Within MACE-MPA-0+D3(BJ) (machine-learned potential), Cd1 Se3 Zn2 (010) (Cc) (12.3 Å slab) is found to have a surface formation energy of 0.51 J/m^2.